ordered Sc0.2In0.2Ga0.2Al0.4N (C2221, No. 20) by revM06 (remark: doubtful: it includes the strain energy of another functional's geometry) => ΔE_mix vs. I-4m2 In2GaAl2N5 and I-4m2 Sc2GaAl2N5 -9.195 meV per atom